{"formula": "(100) Zr2Rh2Au surface", "sg": "P4/mbm", "case": "7.3 Å film", "xc": "DFT-PBEsol", "remark": "doubtful: the cells may differ in a second way, such as a distortion that only some of them made, so their differences needn't come from the stated change", "work function [eV]": 3.89}
{"formula": "(100) Pt8Ga surface", "sg": "I4/mmm", "case": "8.3 Å film", "xc": "DFT-HSE06", "work function [eV]": 5.23}
{"formula": "TaSn3S8", "sg": "C2/m", "case": "sheet, 2 layers", "xc": "r2SCAN+D3(BJ)", "work function [eV]": 5.57}
{"formula": "(100) Zr2FeSi2 surface", "sg": "P4/mbm", "case": "9.2 Å film", "xc": "DFT-PBEsol", "work function [eV]": 3.77}
{"formula": "(110) VTiSi4 surface", "sg": "F222", "case": "4.0 Å film", "xc": "rMS-RPBEl", "work function [eV]": 3.72}
{"formula": "Al", "sg": "P4132", "case": "(001) surface, 10.4 Å film", "xc": "r2SCAN+D4", "work function [eV]": 4.10, "experimental value": "Al (fcc, Fm-3m): work function 4.41 eV ((001) face)"}
{"formula": "(001) Ta2Mo2C3 surface", "sg": "C2/m", "case": "10.4 Å film", "xc": "DFT-r2SCAN", "work function [eV]": 3.87}
{"formula": "(110) Co3Ga2Al surface", "sg": "P4/mmm", "case": "6.0 Å film", "xc": "r2SCAN+rVV10", "work function [eV]": 4.95}